## ZrO2/SiO2 gate stack on Si(001), O atom (bonded to 2 Si at 1.60 to 1.68 Å with an angle of 146°; 2.5 Å from the defect's centre; at the Si/SiO2 interface at the channel's upper face) at interstitial H (charge +1; 0.9 Å into the Si from the Si/SiO2 interface at the channel's upper face) in a stack
HSE06 hybrid DFT results
remark: one small model of the interface
ground-state intrinsic atomic orbital charge q_IAO of O: -0.88 e

## a-InGaZnO4 cooled at a rate of 3 × 10¹² K/s, O atom (neighbours Ga at 1.84 Å (which has 4 O), Zn at 1.94 Å (3 O), In at 2.19 Å (5 O), In at 2.50 Å (5 O); H at 2.25 Å; 2.25 Å from the defect) at an O vacancy holding one H (charge -1; as H on metal; the missing O was bonded to 2 In and 1 Zn; nearest metals In at 1.8 Å, In at 1.9 Å, Zn at 2.2 Å, Ga at 3.3 Å and Zn at 3.5 Å)
HSE06 ΔSCF on r²SCAN geometries results
remark: not checked against measurements; a learned potential made the glass; it may ionize in a larger cell; metals trap two of the electrons, and in HSE06 such forms are almost never as stable as charge +1; without the cell's charged background, about 0.2 eV higher per unit of positive charge
O 1s core-level shift (CLS) from the mean O binding energy in the pristine film: -0.28 eV

## amorphous HfO2 between Ti3AlC(001) electrodes, interstitial H (0.9 Å outside the electrode's outer plane; nearest its centre are H at 0.0 Å, Al at 1.8 Å and Ti at 2.0 Å) in a stack
PBEsol on r²SCAN geometries results
remark: atoms' shifts narrowly missed their lab check; one small model of the interface; the stack's own moments are left out
defect-induced Hf 4f BE shift in the initial-state approximation (one atom, 2.9 Å from the defect center): -0.01 eV
defect-induced Al 2p BE shift in the initial-state approximation (one atom, 3.1 Å from the defect center): -0.02 eV
defect-induced Ti 2p BE shift in the initial-state approximation (one atom, 3.2 Å from the defect center): -0.15 eV
defect-induced O 1s BE shift in the initial-state approximation (one atom, 3.2 Å from the defect center): 0.03 eV
average initial-state C 1s BE shift due to the defect for 2 atoms 3.6 Å from its center: 0.01 eV
defect-induced Hf 4f BE shift in the initial-state approximation (one atom, 3.6 Å from the defect center): 0.05 eV

## Ge(100)-(2×1), with one H on each dimer atom, after adsorbing 0.8 HF per nm², 1.28 nm² cell
r²SCAN+rVV10 results
remark: a rebuilt layer, which a real surface needn't reach
avg. Bader partial charge, added H on 1 Ge: -0.32 e
d(H-Ge), mean for added H bonded to 1 Ge: 1.538 Å

## ScF3(100) (5-fold-coordinated site), ligand transfer F* + Ga(CH3)3 → CH3* + GaF(CH3)2, which hands CH3 to a top Sc atom (originally bonded to 5 F), simulation cell with a 1.62 nm² cross-section parallel to the surface
r²SCAN+rVV10 results
C-Sc separation at the saddle point (bond formed in the reaction): 2.26 Å
Ga-F separation at the saddle point (bond formed in the reaction): 2.08 Å
Ga-C separation at the saddle point (bond broken in the reaction): 2.72 Å
lower bound on the barrier's imaginary frequency along the reaction coordinate at the transition state: 85 cm^-1

## monoclinic ZrO2, C incorporated on the O sublattice paired with N incorporated on the O sublattice, charge +3, on the O site with 3 Zr at 2.05 to 2.16 Å, atom: C with 1 N at 1.18 Å and 2 Zr at 2.45 to 2.49 Å, part of the defect
r²SCAN ΔSCF results
remark: such values missed their lab check
C 1s initial-state CLS vs. C_i (q = +4): -4.62 eV

## La-Ta co-doped Pbcn HfO2 (6.25 cat.% La, 6.25 cat.% Ta), εxx = εyy = -2% referred to the polar phase's (001) plane, this phase's own lowest-energy orientation, one SQS realization, Hf28La2Ta2O64
r²SCAN+rVV10 results
ECN(O): 2.8
average first-shell bond length of O: 2.079 Å

## clean platinum (111) surface, reaction F* + H* → HF (ligand's removal by adsorbed hydrogen; following HF → F* + H*), cell cross-section 1.07 nm² parallel to the surface
r²SCAN+rVV10 results
remark: not checked against measurements; its electronic state is in doubt
reaction energy to the separated products: -0.14 eV
reaction energy ΔE before by-product desorption, products adsorbed: -0.38 eV
product desorption energy: 0.24 eV